DFT results

## a-In–Ga–Zn–O with cation ratio In:Ga:Zn = 3:2:1, O atom (bonded to 2 In and 1 Ga; 3.54 Å from the defect) at interstitial H (charge +1; as a hydroxyl; nearest metals Ga at 2.5 Å, In at 2.6 Å, In at 2.8 Å, In at 3.1 Å and In at 3.3 Å)
r²SCAN results
remark: such values missed their lab check; a learned potential made the glass
¹⁷O quadrupole coupling constant (C_Q): 4.54 MHz
EFG tensor asymmetry: 0.31

## amorphous InZnO_x (In/Zn = 1/5), O atom (of a hydroxyl; neighbours Zn at 2.01 Å (which has 4 O), Zn at 2.06 Å (4 O), In at 2.17 Å (5 O); H at 0.999 Å; 1.0 Å from the defect) at an O vacancy holding two H (charge +2; as one H on metal and a hydroxyl; the missing O was bonded to 4 Zn; nearest metals Zn at 1.9 Å, Zn at 2.0 Å, Zn at 2.2 Å, Zn at 2.4 Å and Zn at 2.7 Å)
r²SCAN results
remark: such values missed their lab check; a learned potential made the glass
¹⁷O quadrupole coupling constant (C_Q): -4.83 MHz
EFG tensor asymmetry: 0.45

## amorphous In-Ga oxide (In:Ga = 2:1), O atom (bonded to 2 In and 1 Ga at 1.86 to 2.11 Å), defect-free, quenched sample 6
HSE06 on r2SCAN geometries results
remark: such values missed their lab check; a learned potential made the glass
¹⁷O quadrupole coupling constant (C_Q): 4.90 MHz

## a-In–Ga–Zn–O with cation ratio In:Ga:Zn = 1:4:1, O atom (bonded to 3 Ga; 2.58 Å from the defect) at interstitial H (charge -1; as H on metal; nearest metals Ga at 1.8 Å, In at 1.9 Å, Ga at 2.8 Å, Ga at 3.0 Å and Zn at 3.2 Å)
HSE06 on r2SCAN geometries results
remark: such values missed their lab check; a learned potential made the glass; usually not the lowest form at this charge
¹⁷O quadrupole coupling constant (C_Q): 6.48 MHz

## amorphous Ga2O3, O atom (bonded to 3 Ga; 3.18 Å from the defect) at interstitial H (charge -1; as a hydroxyl; nearest metals Ga at 2.5 Å, Ga at 2.5 Å, Ga at 2.7 Å, Ga at 3.2 Å and Ga at 3.2 Å)
HSE06 on r2SCAN geometries results
remark: such values missed their lab check; a learned potential made the glass; metals trap two of the electrons
¹⁷O quadrupole coupling constant (C_Q): 5.15 MHz

## amorphous Ga-Zn oxide (Ga:Zn = 2:1), O atom (bonded to 3 Ga and 1 Zn; 2.96 Å from the defect) at an O vacancy with one H 2.0 Å away (charge -1; as H on metal; the missing O was bonded to 2 Ga and 2 Zn; the metals nearest to the vacant site are Ga at 1.5 Å, Zn at 1.6 Å, Ga at 2.0 Å, Zn at 2.7 Å and Zn at 2.8 Å)
r²SCAN results
remark: such values missed their lab check; a learned potential made the glass; metals trap two of the electrons
¹⁷O quadrupole coupling constant (C_Q): -2.01 MHz
EFG tensor asymmetry: 0.88

## amorphous In-Zn oxide (In:Zn = 1:1), O atom (bonded to 2 In and 2 Zn; 3.30 Å from the defect) at an O vacancy with one H 4.1 Å away (charge -1; as H on metal; the missing O was bonded to 2 In and 2 Zn; the metals nearest to the vacant site are Zn at 1.6 Å, In at 1.8 Å, In at 2.5 Å, In at 3.1 Å and Zn at 3.3 Å)
LAK on r2SCAN geometries results
remark: such values missed their lab check; a learned potential made the glass; metals trap two of the electrons, and in HSE06 such forms are almost never as stable as charge +1
¹⁷O quadrupole coupling constant (C_Q): -2.03 MHz

## a-In–Ga–Zn–O with cation ratio In:Ga:Zn = 10:1:1, O atom (bonded to 3 In; 2.60 Å from the defect) at interstitial H (charge +1; as a hydroxyl; nearest metals In at 2.7 Å, In at 2.7 Å, In at 2.7 Å, In at 3.2 Å and In at 3.2 Å)
r²SCAN results
remark: such values missed their lab check; a learned potential made the glass; the structure isn't a minimum in HSE06; the sign means little, as η is near 1
¹⁷O quadrupole coupling constant (C_Q): -4.22 MHz
EFG tensor asymmetry: 0.99